Calculated properties

HISS run on gallium vacancy near the interface of Al2SiO5 with the (0001) surface of GaN, 4.1 Å into the GaN from interface 2, the N face, (000-1), of GaN against Al2SiO5, at a site bonded to 4 N, Fermi level at the VBM of GaN, against α-Ga (remark: one site in one model; a nearby site is lower; a lower state of another sort isn't counted; a hybrid's energy for a metal is a doubtful reference; not checked against measurements) finished: defect formation energy in charge state -3 = 14.97 eV
PBEsol ΔSCF on HSE06 geometries run on amorphous Al2O3 on amorphous In3GaZn2O8, O atom (bonded to 2 Ga at 1.81 to 1.91 Å and 1 Zn at 1.94 Å; 2.7 Å from the defect's centre; 2.3 Å into the amorphous In3GaZn2O8 from the interface) at an O vacancy with added NH (charge +3; spin moment 1 μB; 1.0 Å into the amorphous In3GaZn2O8 from the interface) in a stack (remark: atoms' shifts narrowly missed their lab check; one small model of the interface; includes a wider rearrangement of the stack; atoms move off their sites) finished: O 1s chemical shift due to initial-state effects, relative to the same atom in the defect-free system = 0.45 eV, contribution of final-state screening to the oxygen 1s XPS shift compared with the same atom without the defect = -0.07 eV
PBEsol ΔSCF on r2SCAN+rVV10 geometries run on clean (111) surface of aluminum, B atom (in BCl2; bonded to 2 Cl, and to 2 Al of the surface) of the adsorbed product of the step BCl3 → BCl2* + Cl*, coverage 0.91 × 10¹⁴ cm⁻² (remark: not checked against measurements; the product may have lower forms) finished: work-function-corrected B 1s binding energy shift vs. B with 3 bonded Cl neighbours in BCl3 vapour (Φ of the adsorbate-free surface added) = -5.94 eV
r2SCAN+rVV10 run on α-cristobalite SiO2(101) surface with 4.9 single silanol groups/nm², reaction Al-O-H* + SiMe3(NMe2) → Al-O-SiMe3* + HNMe2 (next cycle's ligand exchange; following O-H* + AlMe3 → O-AlMe2* + CH4 and then O-AlMe2* + H2O → O-AlMe(OH)* + CH4 and then O-AlMe(OH)* + H2O → O-Al(OH)2* + CH4; the grafted Al is bonded to one O and one OH of the surface), simulation cell of area 1.63 nm² (remark: the starting surface has a lower form) finished: outward dipole moment change Δμ per cell after the reaction step, relative to the surface before it, excluding any gas-phase product = -0.26 e Å
r2SCAN+rVV10 run on sphalerite-structure Al0.75Sc0.25N:(Mg,Si) with 2.08 at.% Mg and 2.08 at.% Si relative to all cations, unstressed, disorder represented by a single Al34Sc12SiMgN48 quasirandom cell finished: cell volume normalised by the number of cation sites = 22.66 Å3
HSE06+rVV10 on r2SCAN+rVV10 geometries run on Re adatom on freestanding 1H-MoS2 (monolayer) with one Mo atom substituted by Nb (remark: the same calculation in r2SCAN+rVV10 missed its lab check; a lower state that displaces an atom of the sheet isn't counted) finished: E_b at the lowest-energy site, relative to the free atom (positive = bound) = 3.50 eV, ΔE at the most stable site, relative to an adatom on the defect-free sheet = -2.18 eV
CCSD(T)//ωB97X-D3(BJ) run on the gas-phase protolysis Al(CH3)2Cl + (CH3)2NNH2 → Al(CH3N(CH3)NH)(CH3)Cl + CH4 finished: ΔH_rxn at 298 K = -117.4 kJ mol⁻¹
r2SCAN+rVV10//rev-vdW-DF2 run on CH3N(C)CH2CHCH2(a) → CH3N(C)CH2CCH2(a) + H(a) on the Ni(111) facet (remark: the same calculation in rev-vdW-DF2 missed its lab check) finished: transition-state energy relative to the adsorbed reactant = 0.65 eV
RPBE run on C diffusion along the coincidence interface of Cu(111) with Ta-terminated WC-type TaN(0001), 4:3 supercell match, relative rotation 30°, with the strain (-0.6% and -0.6%) applied to TaN (remark: the same calculation in r2SCAN missed its lab check; an idealized interface) finished: energy difference between substitutional C and the most stable state of C there = 0.71 eV
PBEsol ΔSCF on r2SCAN+rVV10 geometries run on clean (110) surface of tungsten, Br atom (bonded to H, and to 2 W of the surface) of intact adsorbed HBr, coverage 0.88 × 10¹⁴ cm⁻² (remark: its lab check passed, but had no case like this; at best metastable, as a reacted form is lower) finished: Br 3d5/2 core-level binding energy relative to E_F (calibrated against one experimental peak) = 70.99 eV
PBEsol on HSE06 geometries run on zinc-blende Si0.5Ge0.5, Pd atom occupying a Si lattice site (Pd_Si), an ordered alloy, charge -1, spin 1/2, about C1 symmetry, nucleus: Si with 4 Ge at 2.39 to 2.41 Å, 3.91 Å from the atom with the most spin (remark: not the lowest state that a search found; the ground state is unsure; sensitive to the k-mesh; rough, as it's sensitive to the k-mesh; the isotropic part lacks core polarization) finished: isotropic HFCC of ²⁹Si = -7.34 MHz, anisotropic HF interaction constant b for ²⁹Si (defined by A∥ = a + 2b) = -1.18 MHz
r²SCAN run on TiC (Fm-3m), cleavage on the (211) plane, a cut that shares one atomic plane's atoms between the two sides, with C outermost on one side and Ti on the other (remark: not checked against measurements; r2SCAN probably overstates the clean faces' magnetism; this cut was chosen for its relaxed work, and a flat one may break fewer bonds) finished: rigid decohesion energy (sum over both surfaces, no relaxation) = 10.28 J m⁻², theoretical cohesive strength for rigid-block separation = 64.0 GPa, displacement jump at peak traction = 0.67 Å, ideal work of separation per severed bond (no relaxation) = 1.84 eV